Simulation summary

Q: What does r2SCAN+rVV10 give for PbFe2I6 (space group C2/m)?
A: The lowest optical phonon frequency at Γ (imaginary shown as negative) is 27.94 cm^-1.